Simulation summary

According to r²SCAN, an O atom (neighbours Ga at 1.79 Å (which has 3 O), In at 2.11 Å (5 O), In at 2.29 Å (5 O); 2.33 Å from the defect) at an O vacancy holding one H (charge +1; as H on metal; the missing O was bonded to 2 In, 1 Ga and 1 Zn; nearest metals Ga at 1.6 Å, Zn at 2.0 Å, In at 2.2 Å, In at 2.6 Å and Zn at 3.3 Å) in amorphous InGaZnO₄ generated with a cooling rate of 3 K/ps (remark: not checked against measurements; a learned potential made the glass; without the cell's charged background, about 0.2 eV higher per unit of positive charge; with the core hole its sign may differ) has an O 1s binding energy shift in the initial-state approximation, relative to the O mean in the pristine film of -0.01 eV and an initial-state O 1s core-level binding energy shift relative to the same atom in the defect-free structure of 0.64 eV.